{"formula": "Pt3Ti5", "sg": "P6_3/mcm", "case": "(11-22) surface plane", "xc": "DFT (PBEsol)", "surface energy [J/m²]": 2.16}
{"formula": "chalcopyrite silver aluminum selenide", "sg": "I-42d", "case": "(102) surface plane", "xc": "r2SCAN meta-GGA", "surface energy [J/m²]": 0.46}